splitting of surface-bound N2H4 into surface-bound NH2NH and H on the rhodium (111) surface already carrying 1.9 cyclopentadienyl ligands per square nanometer, A = 1.57 nm²; optB88-vdW//rev-vdW-DF2 (remark: the same calculation in rev-vdW-DF2 missed its lab check on clean surfaces' barriers); activation energy from the adsorbed reactant: 0.87 eV; reverse barrier referenced to the products adsorbed separately: 1.17 eV